Calculated properties

crystal  symmetry  system  method  result
ThMo6As2Te6  R-3  -  r2SCAN  magnetic moment per atom 0.00 μB per atom
orthorhombic In2Ba2O5 (110) surface  Ima2  -  r2SCAN  γ_surf 0.99 J/m²
trigonal Re2Zn4Te3O20  P-3  -  r2SCAN+rVV10  volume per atom 12.4 Å^3/atom
tetragonal InMoNb2  P4/nmm  -  r2SCAN  mass per unit volume 8.75 g/cc; formation energy with respect to competing phases 99 meV atom⁻¹; cohesive energy 5.25 eV/atom; D(EF) 0.47 per eV per atom
TlY5Al12N18  Cm  -  r2SCANh  volume per atom 12.3 Å^3/atom
tetragonal ordered Cd0.5Zn0.5SiAs2  I-4  -  HSE06  calculated smallest direct band-gap energy Eg,dir 1.70 eV
monoclinic Ta7Se2S  Cm  -  r2SCAN+rVV10  mass per unit volume 13.10 g/cc; cohesive energy 7.19 eV/atom; D(EF) 0.441 per eV per atom
rhombohedral Ga3Ni4Ge4  R-3m  -  LDA  magnetic moment per atom 0.00 μB per atom
orthorhombic Mo3In2O12  -  neutral missing O atom (V_O), O-rich chemical potentials  HSE06  E_form 4.39 eV
CsNbTe3  C2221  -  r2SCAN+rVV10  modulus of rigidity (G) 11 GPa; Young's modulus 29 GPa
tetragonal Nd10SiO40As9  I-4  -  r2SCAN  E_f -2.61 eV/atom
Zn5O4F2  Pnnm  (100) surface, another cut  r2SCAN  γ_surf 0.91 J/m²
KY2AgO5  P4/mbm  -  r2SCAN  modulus of rigidity (G) 56 GPa; Young's modulus 147 GPa
chalcocyanite (CuSO4)  -  -  HSE06  calculated band gap Eg 3.82 eV
KBa3CdAsS3  R3m  (11-20) surface  r2SCAN  γ_surf 0.60 J/m²
tetragonal Ru3GdNaSi3  P4/nmm  -  r2SCAN  incompressibility 94 GPa